DFT results

| Formula | Space group | Case | Functional | Remark | Result |
|---|---|---|---|---|---|
| orthorhombic Pd3Rb2S4(010) surface | Fddd | 10.7 Å thick | r²SCAN+rVV10 | - | work function 4.25 eV |
| tetragonal Pb5S3Se2(110) surface | I4/mmm | 6.0 Å thick | hybrid DFT (HSE06) | - | theoretical smallest direct gap 2.060 eV |
| tetragonal ScRbO2(110) surface | I-42d | 10.5 Å thick | hybrid DFT (HSE06) | - | mean distance to the nearest neighbour 2.152 Å; distance between the film's outermost nuclei 9.020 Å; shortest distance between two atoms 1.831 Å |
| rhombohedral AlRu4Hf3 | R-3m | - | DFT (r2SCAN) | - | lattice constant a 4.492 Å; lattice constant c 21.96 Å |
| trigonal Cr2TiO6 | P-31m | - | DFT (r2SCAN) | - | volume 9.7 Å³/atom |
| tetragonal CuMgBa(100) surface | P4/nmm | 10.8 Å thick | DFT (LDA) | doubtful: it includes the strain energy of another functional's geometry | surface energy 0.76 J/m2 |
| 2H β-CuCNS | - | substitutional Al on the Cu site (Al_Cu), substituted fraction x = 1/18 | DFT (PBEsol) | doubtful | substitution energy 2.29 eV |
| monoclinic Al2In2PSb3 | Cm | - | DFT (LDA) | doubtful: it includes the strain energy of another functional's geometry | formation energy -0.18 eV/atom |
| tetragonal Ga7ZnCa2 | P-4m2 | neutral antisite Zn on the Ga sublattice (Zn_Ga) (site 1 of 5), 30-atom supercell, elemental reference states | hybrid DFT (HSE06) | doubtful: it includes the strain energy of another functional's geometry | formation energy 0.01 eV |
| rutile iridium oxide(101) surface | - | 10.3 Å thick | DFT (PBEsol) | - | surface energy 1.94 J/m2 |
| monoclinic Ag2CaBa2S4(010) surface | C2/m | 8.1 Å thick | DFT (PBEsol) | - | electron affinity 2.84 eV |
| HfZr3S6 | C2/m | (010) surface, 16.0 Å film | DFT (PBEsol) | - | density of states within about 0.2 eV of the Fermi level 0.404 states/eV per atom |
| hexagonal InZn3Ag3 | P6_3/m | neutral antisite In on the Zn sublattice (In_Zn), 28 atoms per supercell | DFT (PBEsol) | - | density of states within about 0.4 eV of the Fermi level 0.227 states/eV per atom |
| hexagonal molybdenum disilicide | - | substitutional Pb on the Si site (Pb_Si), substituted fraction x = 1/18 | DFT (PBEsol) | - | substitution energy 3.72 eV |
| cubic ZrSc6S8 | Fm-3m | substitutional Cl on the S site (Cl_S) (6-fold site), substituted fraction x = 1/32 | r²SCAN+D3(BJ)+SOC | doubtful | substitution energy 1.40 eV |
| monoclinic SnCaK2O4 | P2/m | neutral antisite Ca on the Sn sublattice (Ca_Sn), 32 atoms per supercell | DFT (PBEsol) | - | net spin moment of the cell 2 μB; largest spin moment on one atom 0.355 μB |
| tetragonal TaSi2C3 | I-4m2 | neutral H interstitial (H_i), 30 atoms per supercell | WC | - | density of states within about 0.4 eV of the Fermi level 0.297 states/eV per atom |
| tetragonal K2SCl4Br2(101) surface | I4/m | 17.0 Å thick | MS1 | doubtful: it includes the strain energy of another functional's geometry | surface energy 0.07 J/m2 |
| hexagonal GaCuHf4C2 | P-6m2 | substitutional Li on the Cu site (Li_Cu), substituted fraction x = 1/4 | DFT (r2SCAN) | - | substitution energy 0.71 eV |
| 2H-tungsten ditelluride | - | substitutional Pt on the W site (Pt_W), substituted fraction x = 1/8 | r²SCAN-L | doubtful: it includes the strain energy of another functional's geometry | substitution energy 1.11 eV |
| CaRu4Sn6 | I-42m | (001) surface, 14.7 Å film | hybrid DFT (HSE06) | - | work function 4.62 eV |
| tetragonal Zn2NiSc3(110) surface | P4/mmm | 9.1 Å thick | SG4 | - | density of states within about 0.2 eV of the Fermi level 0.895 states/eV per atom |
| hexagonal Pt3Ti3Ge2Si | P-62m | - | MS2 | doubtful: the average over energy may be far from the value at the Fermi level itself, and can even change the other way | density of states within about 0.4 eV of the Fermi level 0.617 states/eV per atom |
| cubic SnRuVTi(110) surface | F-43m | 11.1 Å thick | HSE12s | - | density of states within about 0.2 eV of the Fermi level 0.116 states/eV per atom; spin polarisation near the Fermi level 95.50 %; largest spin moment on one atom 2.758 μB |